First-principles data

Crystal; Symmetry; Case; Theory; Result
CuScGaO4; P2/m; -; a learned potential, on slabs that it relaxed and DFT didn't; "average surface energy of the equilibrium crystal shape from slabs relaxed with a machine-learned potential rather than DFT 1.11 J m-2; area fraction of the dominant facet family in the Wulff shape (MLIP-relaxed slabs, no DFT relaxation) 35 %; flatness of the equilibrium crystal shape from slabs relaxed with a machine-learning potential rather than DFT 1.16; elongation of the equilibrium crystal shape from slabs relaxed with a machine-learned potential rather than DFT 1; Wulff shape sphericity (MLIP-relaxed slabs, no DFT relaxation) 0.87"
Bi2Ge4O11; P42/m, tetragonal; -; a learned potential, on slabs that it relaxed and DFT didn't; "average surface energy of the equilibrium crystal shape from slabs relaxed with a machine-learned potential rather than DFT 0.54 J m-2; area fraction of the dominant facet family in the Wulff shape (MLIP-relaxed slabs, no DFT relaxation) 81 %; flatness of the equilibrium crystal shape from slabs relaxed with a machine-learning potential rather than DFT 1; elongation of the equilibrium crystal shape from slabs relaxed with a machine-learned potential rather than DFT 2.07; Wulff shape sphericity (MLIP-relaxed slabs, no DFT relaxation) 0.76"
V2MgO6; Pbca, orthorhombic; -; a learned potential, on slabs that it relaxed and DFT didn't; "average surface energy of the equilibrium crystal shape from slabs relaxed with a machine-learned potential rather than DFT 0.55 J m-2; area fraction of the dominant facet family in the Wulff shape (MLIP-relaxed slabs, no DFT relaxation) 74 %; flatness of the equilibrium crystal shape from slabs relaxed with a machine-learning potential rather than DFT 1.07; elongation of the equilibrium crystal shape from slabs relaxed with a machine-learned potential rather than DFT 1.97; Wulff shape sphericity (MLIP-relaxed slabs, no DFT relaxation) 0.79"
Zr2O3; P-4m2, tetragonal; -; a learned potential, on slabs that it relaxed and DFT didn't; "average surface energy of the equilibrium crystal shape from slabs relaxed with a machine-learned potential rather than DFT 1.95 J m-2; area fraction of the dominant facet family in the Wulff shape (MLIP-relaxed slabs, no DFT relaxation) 39 %; flatness of the equilibrium crystal shape from slabs relaxed with a machine-learning potential rather than DFT 1.11; elongation of the equilibrium crystal shape from slabs relaxed with a machine-learned potential rather than DFT 1; Wulff shape sphericity (MLIP-relaxed slabs, no DFT relaxation) 0.95"
YPd5Tl2; I4/mmm; face: (0 0 1); a learned potential, on slabs that it relaxed and DFT didn't; "average surface energy of the equilibrium crystal shape from slabs relaxed with a machine-learned potential rather than DFT 1.35 J m-2; area fraction of the dominant facet family in the Wulff shape (MLIP-relaxed slabs, no DFT relaxation) 25 %; flatness of the equilibrium crystal shape from slabs relaxed with a machine-learning potential rather than DFT 1.08; elongation of the equilibrium crystal shape from slabs relaxed with a machine-learned potential rather than DFT 1; Wulff shape sphericity (MLIP-relaxed slabs, no DFT relaxation) 0.97; {001} contribution to the surface area of the equilibrium crystal shape (ECS), from slabs optimized with an ML potential rather than DFT 14 %"
Fe4SnSe9; P-1; -; a learned potential, on slabs that it relaxed and DFT didn't; "average surface energy of the equilibrium crystal shape from slabs relaxed with a machine-learned potential rather than DFT 0.53 J m-2; area fraction of the dominant facet family in the Wulff shape (MLIP-relaxed slabs, no DFT relaxation) 63 %; flatness of the equilibrium crystal shape from slabs relaxed with a machine-learning potential rather than DFT 3.11; elongation of the equilibrium crystal shape from slabs relaxed with a machine-learned potential rather than DFT 1.04; Wulff shape sphericity (MLIP-relaxed slabs, no DFT relaxation) 0.72"
AlInCu2Se3S; P1, triclinic; -; a learned potential, on slabs that it relaxed and DFT didn't; "average surface energy of the equilibrium crystal shape from slabs relaxed with a machine-learned potential rather than DFT 0.60 J m-2; area fraction of the dominant facet family in the Wulff shape (MLIP-relaxed slabs, no DFT relaxation) 17 %; flatness of the equilibrium crystal shape from slabs relaxed with a machine-learning potential rather than DFT 1.01; elongation of the equilibrium crystal shape from slabs relaxed with a machine-learned potential rather than DFT 1.33; Wulff shape sphericity (MLIP-relaxed slabs, no DFT relaxation) 0.91"
Cu2Zr2Sc; I4/mmm, tetragonal; -; a learned potential, on slabs that it relaxed and DFT didn't; "average surface energy of the equilibrium crystal shape from slabs relaxed with a machine-learned potential rather than DFT 1.85 J m-2; area fraction of the dominant facet family in the Wulff shape (MLIP-relaxed slabs, no DFT relaxation) 37 %; flatness of the equilibrium crystal shape from slabs relaxed with a machine-learning potential rather than DFT 1.06; elongation of the equilibrium crystal shape from slabs relaxed with a machine-learned potential rather than DFT 1; Wulff shape sphericity (MLIP-relaxed slabs, no DFT relaxation) 0.97"
Y2O3; R-3c; -; a learned potential, on slabs that it relaxed and DFT didn't; "average surface energy of the equilibrium crystal shape from slabs relaxed with a machine-learned potential rather than DFT 1.48 J m-2; area fraction of the dominant facet family in the Wulff shape (MLIP-relaxed slabs, no DFT relaxation) 52 %; flatness of the equilibrium crystal shape from slabs relaxed with a machine-learning potential rather than DFT 1; elongation of the equilibrium crystal shape from slabs relaxed with a machine-learned potential rather than DFT 1.03; Wulff shape sphericity (MLIP-relaxed slabs, no DFT relaxation) 0.94"
AlHg2NaO4; P2/c, monoclinic; -; a learned potential, on slabs that it relaxed and DFT didn't; "average surface energy of the equilibrium crystal shape from slabs relaxed with a machine-learned potential rather than DFT 0.58 J m-2; area fraction of the dominant facet family in the Wulff shape (MLIP-relaxed slabs, no DFT relaxation) 54 %; flatness of the equilibrium crystal shape from slabs relaxed with a machine-learning potential rather than DFT 1.01; elongation of the equilibrium crystal shape from slabs relaxed with a machine-learned potential rather than DFT 1.94; Wulff shape sphericity (MLIP-relaxed slabs, no DFT relaxation) 0.85"
Nd2Co2Al; P4/mbm; face: (0 0 1); a learned potential, on slabs that it relaxed and DFT didn't; "average surface energy of the equilibrium crystal shape from slabs relaxed with a machine-learned potential rather than DFT 1.30 J m-2; area fraction of the dominant facet family in the Wulff shape (MLIP-relaxed slabs, no DFT relaxation) 29 %; flatness of the equilibrium crystal shape from slabs relaxed with a machine-learning potential rather than DFT 1.02; elongation of the equilibrium crystal shape from slabs relaxed with a machine-learned potential rather than DFT 1; Wulff shape sphericity (MLIP-relaxed slabs, no DFT relaxation) 0.98; {001} contribution to the surface area of the equilibrium crystal shape (ECS), from slabs optimized with an ML potential rather than DFT 4 %"
SnPdSc; F-43m, cubic; -; a learned potential, on slabs that it relaxed and DFT didn't; "average surface energy of the equilibrium crystal shape from slabs relaxed with a machine-learned potential rather than DFT 1.48 J m-2; area fraction of the dominant facet family in the Wulff shape (MLIP-relaxed slabs, no DFT relaxation) 46 %; flatness of the equilibrium crystal shape from slabs relaxed with a machine-learning potential rather than DFT 1; elongation of the equilibrium crystal shape from slabs relaxed with a machine-learned potential rather than DFT 1; Wulff shape sphericity (MLIP-relaxed slabs, no DFT relaxation) 0.98"
Na3Ni2SbO6; C2/m; -; a learned potential, on slabs that it relaxed and DFT didn't; "average surface energy of the equilibrium crystal shape from slabs relaxed with a machine-learned potential rather than DFT 1.08 J m-2; area fraction of the dominant facet family in the Wulff shape (MLIP-relaxed slabs, no DFT relaxation) 47 %; flatness of the equilibrium crystal shape from slabs relaxed with a machine-learning potential rather than DFT 1.03; elongation of the equilibrium crystal shape from slabs relaxed with a machine-learned potential rather than DFT 1.03; Wulff shape sphericity (MLIP-relaxed slabs, no DFT relaxation) 0.89"
Fe6GeTe3; P63/m; -; a learned potential, on slabs that it relaxed and DFT didn't; "average surface energy of the equilibrium crystal shape from slabs relaxed with a machine-learned potential rather than DFT 0.67 J m-2; area fraction of the dominant facet family in the Wulff shape (MLIP-relaxed slabs, no DFT relaxation) 64 %; flatness of the equilibrium crystal shape from slabs relaxed with a machine-learning potential rather than DFT 1; elongation of the equilibrium crystal shape from slabs relaxed with a machine-learned potential rather than DFT 1.67; Wulff shape sphericity (MLIP-relaxed slabs, no DFT relaxation) 0.90"
Fe2Zn4O7; C2/m, monoclinic; -; a learned potential, on slabs that it relaxed and DFT didn't; "average surface energy of the equilibrium crystal shape from slabs relaxed with a machine-learned potential rather than DFT 0.46 J m-2; area fraction of the dominant facet family in the Wulff shape (MLIP-relaxed slabs, no DFT relaxation) 28 %; flatness of the equilibrium crystal shape from slabs relaxed with a machine-learning potential rather than DFT 1.29; elongation of the equilibrium crystal shape from slabs relaxed with a machine-learned potential rather than DFT 2.37; Wulff shape sphericity (MLIP-relaxed slabs, no DFT relaxation) 0.80"
TiZrN2; Fd-3m, cubic; -; a learned potential, on slabs that it relaxed and DFT didn't; "average surface energy of the equilibrium crystal shape from slabs relaxed with a machine-learned potential rather than DFT 1.82 J m-2; area fraction of the dominant facet family in the Wulff shape (MLIP-relaxed slabs, no DFT relaxation) 100 %; flatness of the equilibrium crystal shape from slabs relaxed with a machine-learning potential rather than DFT 1; elongation of the equilibrium crystal shape from slabs relaxed with a machine-learned potential rather than DFT 1; Wulff shape sphericity (MLIP-relaxed slabs, no DFT relaxation) 0.81"